Calculated properties

Ge–Ge oxidation by Br2(aq) in the GeH2(GeH3)-GeH3 cluster model of Ge, one-step oxidation pathway at c_etchant = 1 M, model with 3 additional explicit H₂O
functional: r2SCAN-D4/SMD//B3LYP-D4
remark: this method missed its lab check
G_rel of the reactant complex (RC) at 25 °C, with the infinitely separated reactants set to zero: 22.3 kJ mol⁻¹
GTS − G_reactants (separated reactants) for making 2 Ge-Br bonds and breaking Ge-Ge and Br-Br, at 25 °C: 61.6 kJ mol⁻¹
relative Gibbs energy of the post-reaction complex (25 °C, separated reactants as zero): -185.4 kJ mol⁻¹

Si-H bond cleavage in SiH(GeH3)(OH)-H (a cluster model of SiGe) by F⁻ in aqueous solution, 1 M etchant, 3 more waters treated explicitly, associative channel
functional: ωB97M-V/SMD//B3LYP-D4
remark: this method missed its lab check
G_rel of the reactant complex (RC) at 25 °C, with the infinitely separated reactants set to zero: 13.2 kJ mol⁻¹
Gibbs free energy at 25 °C of adduct intermediate Int1 referenced to the infinitely separated reactants: 28.7 kJ mol⁻¹
ΔG(separated reactants → Int2) at 25 °C, with the bond cleaved and a new substituent on the central atom: 78.3 kJ mol⁻¹
free energy at 25 °C of the third activated complex (2 hydrogen transfers) with the separated reactants taken as zero: 81.5 kJ mol⁻¹
relative Gibbs energy of the post-reaction complex (25 °C, separated reactants as zero): -46.3 kJ mol⁻¹

the aqueous oxidation of the Si-C bond of Si(OH)2F-CH2SiH3 (a cluster model of SiC or SiCO) by HO2⁻, 3 further explicit waters, etchant at 1 mol/L, multistep oxidation
functional: DLPNO-CCSD(T)/CBS//B3LYP-D4 plus ωB97M-V/SMD solvation
remark: this method missed its lab check
G_rel of the reactant complex (RC) at 25 °C, with the infinitely separated reactants set to zero: -17.1 kJ mol⁻¹
ΔG_TS1 relative to the sum of the isolated reactants (Si–O bond making, T = 25 °C): 18.4 kJ mol⁻¹
Gibbs energy of the addition intermediate at 25 °C measured from the isolated reactants: -8.0 kJ mol⁻¹
second-transition-state Gibbs free energy relative to the reactant asymptote, C-O forms, Si-C breaks, O-O breaks and H transfer, 25 °C: 85.3 kJ mol⁻¹
relative Gibbs energy of the post-reaction complex (25 °C, separated reactants as zero): -328.3 kJ mol⁻¹

breaking of the Al-O bond by HCl(aq) in aluminum silicate modeled as the cluster Al(OH)2(H2O)-OSi(OH)3, 3 additional explicit water molecules, 1 M preassociated etchant, incoming ligand binds to the metal first
functional: ωB97M-V/SMD//B3LYP-D4
remark: this method missed its lab check; includes the metal's uptake of water; the metal may hold too few waters; forms with a further bridge, which can be much lower, were left out
G_rel of the reactant complex (RC) at 25 °C, with the infinitely separated reactants set to zero: -48.0 kJ mol⁻¹